Simulation summary

Crystal; System; Functional; Remark; Result
the gas-phase reaction S(NEtMe)2 → S(NHMe)(NEtMe) + C2H4; -; ωB97M(2)//PBE0-D3(BJ); not checked against measurements; ΔH^‡(298 K), single step 283.2 kJ mol⁻¹
gas-phase reaction Rh(EtCp)(chd) + NH3 → Rh(NH2)(chd) + EtCpH; chd: 1,3-cyclohexadiene; CCSD(T)//PBE0-D3(BJ); "not checked against measurements; the saddle lies below the separated products; the barrier from the reactants' complex may be much higher"; one-step enthalpic barrier at 298 K, measured from the isolated reactants 171.0 kJ mol⁻¹
gas-phase silylation Ti(N(CH3)2)3Cp + SiH4 → Ti(N(CH3)2)2(SiH3)Cp + HN(CH3)2; -; PBE0-D3(BJ)//ωB97X-D3(BJ); not checked against measurements; Δ‡H at 298 K (singlet PES, referenced to separated reactants) 105.5 kJ mol⁻¹
gas-phase reaction Si(NMe2)3(NiPr2) → Si(NHiPr)(NMe2)3 + propene; -; r2SCAN-D4//PBE0-D3(BJ); not checked against measurements; ΔH^‡(298 K), single step 280.3 kJ mol⁻¹
the gas-phase reaction RhCp(chd) + NH3 → Rh(NH2)(chd) + CpH; chd: 1,3-cyclohexadiene; PBE0-D3(BJ)//ωB97M-V; "not checked against measurements; the saddle lies below the separated products; the barrier from the reactants' complex may be much higher"; one-step enthalpic barrier at 298 K, measured from the isolated reactants 151.1 kJ mol⁻¹
gas-phase reaction WCp2H2 + H2O → WCp2H(OH) + H2; -; CCSD(T)//PBE0-D3(BJ); "not checked against measurements; the barrier from the reactants' complex may be much higher"; one-step enthalpic barrier at 298 K, measured from the isolated reactants 205.8 kJ mol⁻¹
gas-phase reaction AlMe2(NHiPr) → AlMe2(NH2) + propene; -; ωB97M-V//PBE0-D3(BJ); not checked against measurements; "ΔH^‡(298 K), single step 300.2 kJ mol⁻¹; Δ‡G (one step, 298 K, 1 bar) 302 kJ mol⁻¹; Δ‡G (one step, 500 K, 1 bar) 302 kJ mol⁻¹; Δ‡G (one step, 700 K, 1 bar) 302 kJ mol⁻¹"
gas-phase silylation Ru(C2H5)Cp(CO)2 + SiH4 → Ru(SiH3)Cp(CO)2 + C2H6; -; PBE0-D3(BJ)//ωB97X-D3(BJ); "not checked against measurements; part of the path wasn't followed, so the barrier may be higher"; Δ‡H at 298 K (singlet PES, referenced to separated reactants) 137.9 kJ mol⁻¹
gas-phase reaction SiCl(CH3)3 + Si(OH)(OSiH3)3 → Si(CH3)3(OSi(OSiH3)3) + HCl; "second reactant: a molecular model of a lone silanol; surface modeled: silica"; ωB97M-V//ωB97X-D3(BJ); not checked against measurements; Δ‡H at 298 K (singlet PES, referenced to separated reactants) 95.9 kJ mol⁻¹
gas-phase reaction SiBr4 + H2O → SiBr3(OH) + HBr; -; r2SCAN-D4//PBE0-D3(BJ); "not checked against measurements; the barrier from the reactants' complex may be much higher"; one-step enthalpic barrier at 298 K, measured from the isolated reactants 68.9 kJ mol⁻¹
gas-phase reaction Ru(EtCp)(dmpd) + HF → Ru(EtCp)F + Hdmpd; dmpd: 2,4-dimethylpentadienyl; PBE0-D3(BJ); "not checked against measurements; the saddle lies below the separated products; the barrier from the reactants' complex may be much higher"; "one-step enthalpic barrier at 298 K, measured from the isolated reactants 66.1 kJ mol⁻¹; activation entropy at 298 K and 1 bar for a single step, relative to separated reactants -143 J/(mol K)"
the gas-phase ligand exchange BCl3 + SiH(CH3)3 → BHCl2 + SiCl(CH3)3; -; ωB97M-V//ωB97X-D3(BJ); not checked against measurements; Δ‡H at 298 K (singlet PES, referenced to separated reactants) 57.1 kJ mol⁻¹
gas-phase reaction Mo(acac)3 → Mo(acac)2(CH3) + CH3C(O)CHCO; acac: acetylacetonate; r2SCAN+rVV10//PBE0-D3(BJ); "the same calculation in ωB97M-V missed its lab check on main-group barriers; the saddle lies below the separated products; a bond opens before this saddle, over an unknown barrier"; ΔH‡_298 (single step) 236.1 kJ mol⁻¹
gas-phase protolysis Ir(EtCp)(chd) + N2H4 → Ir(NH2NH)(chd) + EtCpH; EtCpH: 1-ethylcyclopentadiene, chd: 1,3-cyclohexadiene; PW6B95-D3(BJ)//ωB97X-D3(BJ); the same calculation in ωB97M-V missed its lab check on activation energies; Δ‡H at 298 K (singlet PES, referenced to separated reactants) 159.9 kJ mol⁻¹
gas-phase ligand exchange Pt(MeCp)(CH3)3 + SiH2I2 → Pt(MeCp)(CH3)2I + SiH2ICH3; -; r2SCAN-D4//ωB97X-D3(BJ); "not checked against measurements; part of the path wasn't followed, so the barrier may be higher"; Δ‡H at 298 K (singlet PES, referenced to separated reactants) 123.9 kJ mol⁻¹
gas-phase reaction SiCl(CH3)3 + Si(OH)(CH3)(OSiH3)2 → Si(CH3)(OSiH3)2(OSi(CH3)3) + HCl; "second reactant: a molecular model of a silanol beside a methyl; surface modeled: a low-k organosilicate"; ωB97M-V//ωB97X-D3(BJ); not checked against measurements; Δ‡H at 298 K (singlet PES, referenced to separated reactants) 94.2 kJ mol⁻¹
the gas-phase reaction TeHEt → Te + C2H6; -; ωB97M-V//PBE0-D3(BJ); "not checked against measurements; the products need a change of spin"; "ΔH^‡(298 K), single step 160.6 kJ mol⁻¹; Δ‡G (one step, 298 K, 1 bar) 161 kJ mol⁻¹; Δ‡G (one step, 500 K, 1 bar) 162 kJ mol⁻¹; Δ‡G (one step, 700 K, 1 bar) 163 kJ mol⁻¹"
gas-phase reaction TeI2 + H2O → TeI(OH) + HI; -; PBE0-D3(BJ); "not checked against measurements; the barrier from the reactants' complex may be much higher"; "one-step enthalpic barrier at 298 K, measured from the isolated reactants 132.5 kJ mol⁻¹; activation entropy at 298 K and 1 bar for a single step, relative to separated reactants -146 J/(mol K)"
gas-phase reaction SiH2Br2 → SiBr2 + H2; -; ωB97M(2)//PBE0-D3(BJ); the same calculation in ωB97M-V missed its lab check; ΔH^‡(298 K), single step 299.9 kJ mol⁻¹
the gas-phase addition VOCl3 + HCl → V(OH)Cl4; -; CCSD(T)//ωB97X-D3(BJ); "not checked against measurements; its basis overbinds saddles with such heavy atoms, so the barrier is probably too low"; Δ‡H at 298 K (singlet PES, referenced to separated reactants) 126.3 kJ mol⁻¹
the gas-phase reaction Sn(NEt2)4 + HF → SnF(NEt2)3 + HNEt2; -; ωB97M(2)//PBE0-D3(BJ); "not checked against measurements; the reactants first form a complex; the barrier from the reactants' complex may be much higher"; one-step enthalpic barrier at 298 K, measured from the isolated reactants -50.2 kJ mol⁻¹
gas-phase reaction Ru(chd)(CO)2 + SiH3OH → RuH(OSiH3)(chd)(CO)2; "second reactant: a molecular model of a lone silanol, in its smallest model; surface modeled: silica; chd: 1,3-cyclohexadiene"; ωB97M-V//ωB97X-D3(BJ); not checked against measurements; Δ‡H at 298 K (singlet PES, referenced to separated reactants) 71.7 kJ mol⁻¹
gas-phase reaction WCl5 + cyclo[CH2SiH2CH2SiH2] → W(CH2SiH2CH2SiH2Cl)Cl4; "second reactant: a molecular model of a carbosilane ring of two Si; surface modeled: a low-k organosilicate"; r2SCAN-D4//ωB97X-D3(BJ) (ωB97X-V for some structures); "not checked against measurements; strong spin-orbit coupling is left out"; ΔH‡ (298 K, doublet path, vs. separated reactants) 74.6 kJ mol⁻¹
gas-phase reaction SiI(CH3)3 → Si(CH2)(CH3)2 + HI; -; ωB97M(2)//ωB97M-V; "the same calculation in ωB97M-V missed its lab check on main-group barriers; the saddle lies below the separated products"; ΔH‡_298 (single step) 295.7 kJ mol⁻¹